oxygen interstitial (O_i) in amorphous InGaZnO4 (at a site where it rests at charge 0 as a peroxide ion, with O bonded to In at 2.15 Å, Ga at 2.20 Å, In at 2.30 Å, and O bonded to Ga at 1.95 Å, Zn at 2.13 Å) was studied in r²SCAN (remark: a learned potential made the glass; not checked against measurements, and a related check on crystals missed; a single hole may be bound too weakly; one site in one model; includes a lasting rearrangement of the glass), where its charge-state transition level (0/-1) under the CBM equals 0.28 eV, its charge-state transition level (-1/-2) under the CBM equals 0.95 eV, its charge-state transition level (0/-1) referenced to the VBM equals 1.01 eV and its charge-state transition level (-1/-2) referenced to the VBM equals 0.34 eV. the O-site F dopant in amorphous InGaZnO (In/Ga/Zn = 1/4/1) (at an O site originally bonded to Ga at 1.82 Å, Zn at 1.96 Å, In at 2.08 Å) was studied in HSE06 (remark: a learned potential made the glass; not checked against measurements; one site in one model), where its charge-state transition level (+1/-1) under the CBM equals -0.34 eV.